First-principles data

GGA-PBEsol gives the band of the Si-Cl stretch of Cl bonded to Si (one mode per cell) at the reacting site after the step O-SiMe3* + SiH2Cl2 → O-SiH2Cl* + SiMe3Cl (earlier: SiMe3(NMe2) binds at O-H and loses NMe2 as HNMe2) on OH-terminated α-cristobalite SiO₂(101) with 4.9 single Si-OH groups per nm² (1.6 nm² surface cell) (remark: not checked against measurements; the product may have lower forms) an IR intensity per cell with the field normal to the surface of 4.7 km/mol.